1. rearranged form of bare monoclinic HfO2(001), then modified (O replaced by 2 Br: 0.9 per nm²), recoil ejection of Br from the surface, kick along the outward normal to the Br atom, which has 1 Br-Hf bond to the surface and is outermost, 1.06 nm² cell at 0 K: r2SCAN+rVV10 on r2SCAN geometries (remark: not checked against measurements) E$_{removal}$ (neutral Br to infinite separation, unrelaxed) 5.25 eV